Calculated properties

According to PBEsol, CVZr2 (space group P63/mmc, #194) has a ρ of 6.394 g/cm^3, a mean distance to the closest neighbouring atom of 2.439 Å, an a of 3.208 Å, a lattice parameter c of 14.30 Å and a mean bond length between the V site and its 12 nearest neighbours of 3.058 Å. According to r2SCAN, ordered GaP0.75As0.25 (space group Pm, #6) has a compression modulus of 84 GPa. According to PBEsol, Ca3In (space group Fm-3m, #225) (+2% equibiaxial strain in (001)) has a mean atomic volume of 31.7 Å³/atom. At the PBEsol level, FeNi2O3 (space group P-3m1, #164) (+0.8% equibiaxial strain in (10-10)) (remark: not the ground state) shows a lattice parameter c of 7.327 Å, a ρ of 6.726 g/cm^3, a mean distance to the closest neighbouring atom of 2.068 Å, a minimum first-shell distance around O of 2.049 Å, a maximum first-shell bond length around oxygen of 2.117 Å and a lattice strain Δd/d0 of the (10-10) planes of -1.134 %.